Calculated properties

Formula & Symmetry & Case & Method & Remark & Result \\
\hline
amorphous In-Ga-Zn oxide (In:Ga:Zn = 3:1:1) & - & O atom (neighbours Ga at 1.87 Å (which has 4 O), In at 2.13 Å (5 O), In at 2.20 Å (4 O); 3.24 Å from the defect) at an O vacancy holding one H (charge 0; as H on metal; the missing O was bonded to 2 In and 1 Zn; nearest metals In at 1.9 Å, Zn at 2.0 Å, In at 2.5 Å, Ga at 3.3 Å and In at 3.5 Å) & LAK on r2SCAN geometries & a learned potential made the glass; it may ionize in a larger cell; this form is never the stable one in HSE06 & spin-up minus spin-down s-electron count in the atomic PAW sphere 0.004 electrons; p-projected spin density integrated over the atomic PAW sphere 0.045 electrons \\
polar orthorhombic (Pca21) HfO2 with Tm on 6.25% of the cation sites and compensating vacancies on 1.56% of the O sites & - & stress-free, one quasi-random Hf30Tm2O63 cell, lowest unconstrained path found for polarization reversal in 32 formula units & HSE06 on r2SCAN+rVV10 geometries & 4f levels left out & calculated electronic band gap (at the transition state) 4.90 eV \\
amorphous In-Ga oxide (In:Ga = 1:2) & - & O atom (neighbours Ga at 1.84 Å (which has 4 O), Ga at 2.17 Å (5 O), In at 2.19 Å (7 O), In at 2.34 Å (5 O)), defect-free, quenched sample 4, rearranged to a lower form, 1 eV broadening, energy scale calibrated to ZnO's measured peak & r2SCAN with half a core hole & such values missed their lab check; a learned potential made the glass & onset energy of the oxygen K-edge NEXAFS spectrum at the 0.25 Mb level 532.16 eV; normalized first moment of the O K-edge XAS spectrum over 528–548 eV 538.75 eV; O K-edge NEXAFS peak position (1st of 2) 534.0 eV; energy of the 2nd of 2 peaks in the O K-edge XANES 540.6 eV \\
a single Rh adatom on Ag(100) & - & - & transition-state theory on RPBE with r2SCAN+rVV10's prefactor & the same calculation in r2SCAN+rVV10 missed its lab check on barriers & single-path hopping rate in the most favorable direction at 25 °C 0.0027 s⁻¹; single-path hopping rate in the most favorable direction at 100 °C 2.9 s⁻¹; single-path hopping rate in the most favorable direction at 250 °C 8200 s⁻¹; single-path hopping rate in the most favorable direction at 400 °C 670000 s⁻¹ \\
initially clean α-MoO3(010) surface after adsorption of 3.1 HCl molecules per nm² & - & removal of one surface atom as H2O(g), A = 1.29 nm² per surface cell & r2SCAN+rVV10 & not checked against measurements; a rebuilt layer, which a real surface needn't reach; an upper bound; the slab may be too thin & removal energy of the most easily removed site found, with surface species providing any ligands 1.18 eV \\
aqueous WO2(OH)-OWO2OH + H3PO4 reaction (W–O cleavage, WO3 cluster model) & - & with 4 extra explicit water molecules and 1 M etchant, route where the new group first attaches to the metal & PBE0-D3(BJ)/SMD//B3LYP-D4 & this method missed its lab check; B3LYP-D4 and ωB97M-V disagree, so the saddle may be misplaced; the metal has fewer neighbors than in many solids, so may react far more easily than its film; the metal may hold too few waters; ωB97M-V's barriers on metals are below measured ones; forms with a further bridge, which can be much lower, were left out & maximum Gibbs energy rise from the reactants or any minimum to a later transition state at 25 °C 43.1 kJ/mol; decadic logarithm of the Eyring–Polanyi rate per bond in s⁻¹ at 25 °C with etchant at 1 mol dm⁻³ 5.2 \\
orthorhombic Ni2Si & Pnma, no. 62 & Na(Ni) center, most favorable crystallographically distinct site & RPBE on r2SCAN geometries & not checked against measurements & solution energy of Na relative to bulk Na and bulk Ni 2.62 eV \\
orthorhombic MoN & Pnma, no. 62 & vacancy-assisted gallium migration, on the Mo site, paired with a V_Mo, axes b < c < a, rich limits from the pure elements or spontaneous vacancy formation, competing phases ignored & optB86b-vdW on r2SCAN geometries & the same calculation in r2SCAN missed its lab check; the perfect host can distort, which makes this less sure; a structure wasn't relaxed in its final electronic state; diffusion in real samples may be far faster & diffusion activation energy at the equilibrium vacancy concentration under Mo-rich conditions 3.78 eV; diffusion activation energy at the equilibrium vacancy concentration under N-rich conditions 2.71 eV \\
cubic Mo & Im-3m, no. 229 & Cu_Mo-O_i pair, supercell: 108 sites, separation: 2.66 Å, shared host neighbors: none, Mo neighbors of O: 5 & DFT (r2SCAN) & - & excess relaxation volume of the pair over the two separated defects combined 0.8 Å^3; largest displacement among the host lattice atoms 0.34 Å; net Bader charge of copper -0.33 e; minimum Cu-Mo distance 2.62 Å; offset Δr(Cu) from the lattice site 0.20 Å; net Bader charge of oxygen -1.25 e \\
reaction cyclo[CCCHCHCH]* → CCHCHCHC* on Al-terminated D023-ZrAl3(110) & - & - & harmonic transition-state theory on optB88-vdW//rev-vdW-DF2 & the same calculation in rev-vdW-DF2 missed its lab check on barriers & log10(k_f/s⁻¹) at 200 °C 3.9; log10(k_f/s⁻¹) at 300 °C 5.6; log10(k_f/s⁻¹) at 400 °C 6.8; log10 of the reverse rate coefficient in s⁻¹ at 300 °C 9.4 \\
amorphous In-Zn mixed oxide with a molar In-to-Zn ratio of 5:1 & - & O atom (bonded to 3 In and 1 Zn; 3.21 Å from the defect) at an O vacancy (charge +2; the missing O was bonded to 3 In; nearest metals In at 2.3 Å, In at 2.5 Å, In at 2.8 Å, In at 3.2 Å and In at 3.2 Å) & HSE06 on r2SCAN geometries & such values missed their lab check; a learned potential made the glass & ¹⁷O quadrupolar coupling constant C_Q -3.34 MHz \\
amorphous-phase La2Hf2O7 & - & one H2O molecule, lowest-energy site in one cell, centered 2.28 Å from the nearest atom of the pristine glass, shortest contact H–O 1.76 Å & r2SCAN+rVV10 & not checked against measurements; a learned potential made the glass; bonds of the glass change; for the intact gas, which may also react with the glass; the energy may include a settling of the glass; a lower site may be missing & energy of solution from the gas phase (negative if energetically favourable) -1.02 eV; ZPE correction to E_sol 0.12 eV \\
an O vacancy with added H near the interface of SiO2 on Si0.75Ge0.25(001) strained to Si & - & 5.6 Å into the amorphous SiO2 from interface 1 & hybrid DFT (HSE06) & one site in one model; not checked against measurements & E_b(H) at constant q = 0 (vs. free H atom, E_b > 0 means bound) 1.72 eV; energy released on binding a free H atom when E_F lies at the top of the Si0.75Ge0.25 valence band 2.19 eV; E_b vs. free H atom (E_F = E_v + E_g/2 in Si0.75Ge0.25, > 0 if bound) 1.74 eV; binding energy relative to an isolated H atom with the Fermi level at the conduction band minimum of Si0.75Ge0.25 (positive = bound) 1.72 eV \\
RhAl & Pm-3m & La migration by the vacancy mechanism, on Rh's site, paired with a vacancy of Rh & RPBE on r2SCAN geometries & the same calculation in r2SCAN missed its lab check; may not be converged with the cell's size; an upper bound & activation energy of diffusion at a fixed vacancy concentration 2.53 eV \\
cubic Rh(211) surface & Fm-3m, no. 225 & 15.5 Å thick slab, relaxed (1×1) surface, cleaved between atomic layers 0.78 Å apart, Rh atom 1.37 Å below the topmost atom & DFT (r2SCAN) & r2SCAN probably overstates the clean faces' magnetism & atomic displacement along the outward surface normal from the bulk-truncated position 0.04 Å; in-plane shift Δr_∥ from the bulk lattice site 0.01 Å; q_Bader -0.03 e; nearest-neighbor Rh-Rh distance 2.636 Å \\
Al2O3 (amorphous, bare surface) & - & P atom (bonded to 3 H, and to Al of the surface) of intact adsorbed PH3, adsorption density 0.90 nm⁻² & HSE06 ΔSCF on r2SCAN+rVV10 geometries & not checked against measurements; one small patch, and a learned potential made the glass & P 2p3/2 XPS peak shift in binding energy, referenced to P with 3 bonded H neighbours in PH3 vapour 0.98 eV \\
hexagonal HfB2 & P6/mmm, no. 191 & O(i) center, H2O and H2 partial pressures of 1 bar each, compound formation neglected & PBEsol on rescaled r2SCAN geometries & not checked against measurements & common logarithm of the equilibrium O-to-host atom ratio in solid solution at 100 °C -61.1; common logarithm of the equilibrium O-to-host atom ratio in solid solution at 400 °C -35.0; common logarithm of the equilibrium O-to-host atom ratio in solid solution at 800 °C -22.7 \\
BAs & F-43m & cleavage on the (111) plane, cut between atomic planes 2.07 Å apart, with B outermost on one side and As on the other & DFT (r2SCAN) & may depend on the slab's thickness & unrelaxed cleavage energy at full separation 4.452 J/m^2 \\
H3O⁺-mediated Si–N hydrolysis in the SiN_x cluster model Si(NH2)2(OH)-NHSiH3 in aqueous acid & - & microsolvated with 1 extra H2O, 1 mol·L⁻¹ etchant, associative (via adduct) & ωB97M-V/SMD//B3LYP-D4 & this method missed its lab check; with so few waters the separated reactants lie too high, so the etchant seems too reactive & Gibbs free energy of the third intermediate (adduct) relative to the separated reactants at 25 °C -73.3 kJ/mol; free energy of the Si–N bond-breaking transition state TS4 relative to the isolated reactants at 25 °C -54.3 kJ/mol; ΔG of the product complex vs. separated reactants (25 °C) -128.5 kJ/mol \\
In-Ga-Zn oxide (amorphous, 3:2:1 metal atomic ratio) & - & O atom (bonded to 2 In and 1 Ga at 1.87 to 2.13 Å), quenched structure 3, no defects & HSE06 on r2SCAN geometries & such values missed their lab check; a learned potential made the glass & ¹⁷O quadrupolar coupling constant C_Q 6.26 MHz \\
zinc-blende AlAs & F-43m & O on As's site, net spin 1 μB at charge 0 and 0 μB at charge -1 & DFT (r2SCAN) & one vibration describes it poorly; from an extrapolated curve; such barriers missed their lab check, and real ones can be far lower & classical barrier to hole trapping by the defect in charge state -1, from configuration-coordinate curves 0.14 eV \\
bromellite (BeO) & - & N(i) center, at the global minimum of its migration energy profile & DFT (r2SCAN) & not checked against measurements & lowest diagonal component of the elastic dipole tensor in its principal axes, for charge state -1 and a Fermi level at the valence band edge (positive if it swells the crystal) 15.4 eV; elastic dipole P_mid (intermediate eigenvalue, positive for outward expansion of the crystal), charge -1, E_F = VBM 17.7 eV; maximum eigenvalue of the elastic dipole tensor P_ij for q = -1 and E_F = E_VBM (positive = expansive) 29.7 eV \\
Na on Ru's site in amorphous Ru72B28 & - & mean over sites & RPBE on r2SCAN geometries & not checked against measurements; a learned potential made the glass & E_sub with μ_Na and μ_Ru set to the bulk elements 2.11 eV \\
aqueous-phase hydrolysis of the W-O linkage by H3O⁺ in the WO2(OH)-OWO2OH cluster representing WO3 & - & extra explicit H2O: 2, etchant: 1 mol/L, reaction type: hydrolysis & ωB97M-V/C-PCM//B3LYP-D4 & this method missed its lab check; the change with temperature is unreliable; rough, as its top isn't a saddle; the metal has fewer neighbors than in many solids, so may react far more easily than its film; the metal may hold too few waters; ωB97M-V's barriers on metals are below measured ones; forms with a further bridge, which can be much lower, were left out & decadic logarithm of the Eyring–Polanyi rate per bond in s⁻¹ at 80 °C with etchant at 1 mol dm⁻³ 6.4; decadic logarithm of the Eyring–Polanyi rate per bond in s⁻¹ at 160 °C with etchant at 1 mol dm⁻³ 7.8 \\